Simulation summary

According to SevenNet-0 (machine-learned potential), β1-ZnNi(110) surface (5.7-Å-thick slab) has an E<sub>surf</sub> of 1.41 J/m^2. According to PBEsol, Pb<sub>5</sub>S<sub>3</sub>Te<sub>2</sub>(11-20) surface (R-3m, rhombohedral) (6.5-Å-thick slab) has an E<sub>surf</sub> of 0.56 J/m^2. According to PBE+D3(BJ), a free-standing 2D crystal of 3R-MoS<sub>2</sub> (R3m, rhombohedral) (1L) has a cleavage energy of 0.53 J/m^2. According to PBE, Cs<sub>4</sub>PCl (Pmc2<sub>1</sub>, orthorhombic) has a theoretical energy gap between occupied and unoccupied states of 0.029 eV. According to LDA, the (010) surface of TaFeP (Pnma) (5.3 Å film) (remark: doubtful) has an E<sub>surf</sub> of 3.39 J/m^2. At the PBEsol level, a neutral Si monovacancy (V<sub>Si</sub>) (site 1 of 4) in Si<sub>2</sub>CGe (P3m1, trigonal) (supercell size: 32 atoms, reference: pure elements) (remark: doubtful) shows an energy of formation of 0.25 eV. At the PBEsol level, Ga substituting for Pb in PbSO3 (P21/m) (1 in 6) shows an a of 4.477 angstrom, a b lattice parameter of 5.345 angstrom, a lattice constant c of 6.308 angstrom, an average nearest-neighbor distance at the 9-coordinate dopant site of 2.714 angstrom and a relative change in volume per atom of -0.077 %. At the RPBE level, intermetallic RhCo(11-20) surface (P-6m2, hexagonal) (8.0-Å-thick slab) shows a magnetization M of 1.36 μB/atom. According to PBEsol, Hg replacing Ga (Hg<sub>Ga</sub>) in Ga<sub>2</sub>S<sub>2</sub>Te (I4<sub>1</sub>md, tetragonal) (site fraction 1/12) has an a of 7.099 angstrom, a lattice constant c of 10.26 angstrom, an average nearest-neighbor distance at the 4-coordinate dopant site of 2.631 angstrom and a relative change in volume per atom of 1.437 %. At the r²SCAN level, In<sub>3</sub>PAs<sub>2</sub>(100) surface (I-4m2, tetragonal) (4.3-Å-thick slab) shows an average distance from each atom to its closest neighbor of 2.542 angstrom, a slab thickness between the outermost nuclei of 3.412 angstrom and a minimum interatomic distance of 2.478 angstrom. According to PBE, a (11-20) slab of sodium copper arsenide (NaCuAs) (P6<sub>3</sub>/mmc, hexagonal) (8.1-Å-thick slab) has an E<sub>surf</sub> of 0.74 J/m^2. As measured, TiO2 (rutile, P42/mnm) has an electron affinity of 3.9 eV (approximate). At the HSEsol level, rutile TiO<sub>2</sub>(100) surface (P4<sub>2</sub>/mnm, tetragonal) (11.5-Å-thick slab) shows an E<sub>vac</sub> − E<sub>CBM</sub> of 5.14 eV.